Task: estimate the PBE0-D3(BJ)//ωB97X-D3(BJ) result for gaseous InMe3(PMe3) (name: trimethyl(trimethylphosphine)indium) (remark: not checked against measurements; the ion is at best metastable).
Answer: anion vertical detachment energy (the anion is in loosely held pieces) 1.13 eV

Task: estimate the RPBE result for Ag grown pseudomorphically on Zn(0001) (remark: the same calculation in r2SCAN+rVV10 missed its lab check on wetting).
Answer: energy per atom to add monolayer 1 from the unstrained bulk metal (negative if it wets) 0.33 eV, energy per atom to add monolayer 2 from the unstrained bulk metal 0.33 eV, energy per atom to add monolayer 3 from the unstrained bulk metal 0.27 eV, change in surface energy from the first monolayer, against the bulk metal 0.85 J/m², binding energy per atom of the first monolayer against free atoms (positive if bound) 1.69 eV and energy per atom to bury the first monolayer under the substrate's top layer -0.08 eV

Task: estimate the HSE06 result for an adatom of H on free-standing monolayer WSe2 (2H) under 4% biaxial tension (remark: the same atoms are lower as another defect; such sites, shapes and spins missed their lab check).
Answer: net spin moment (charge +1) 0.0 μB, distance from the H atom to its nearest neighbour, W (charge +1) 1.71 Å, height of the H atom above the sheet's outer atomic plane (charge +1) 0.15 Å, Bader charge of the H atom (charge +1) -0.10 e, net spin moment (charge 0) 1 μB and distance from the H atom to its nearest neighbour, W (charge 0) 1.69 Å

Q: What does ωB97M-V/C-PCM//B3LYP-D4 give for the aqueous Si(OH)3-OPO(OH)2 + H3O⁺ reaction (acid hydrolysis of the Si–O bond, cluster model of phosphosilicate glass) (1 M etchant, 3 more waters treated explicitly, associative channel) (remark: this method missed its lab check; probably too high, as the hydronium must stay beside the bond)?
A: The Gibbs energy barrier at 25 °C (largest rise from the reactants or any minimum reached first) is 62.6 kJ/mol and the log10 of the Eyring rate per bond in s⁻¹ (25 °C, 1 mol/L of etchant) is 1.8.